Task: estimate the r2SCAN+U+rVV10 result for VO(HPO4)·2H2O (space group P21/c).
Answer: total magnetic moment per atom 0.00 μB/atom